Simulation summary

With HSE06, we obtain for a Zr-for-Hf substitution neighboring a Ba-for-Hf substitution in monoclinic hafnium(IV) oxide [P21/c, monoclinic] (remark: the host may rearrange around Ba_Hf–Zr_Hf(0)) a metastable (−1/0) defect level above the top of the valence band of 1.61 eV and a metastable (−1/0) defect level below the bottom of the conduction band of 4.07 eV.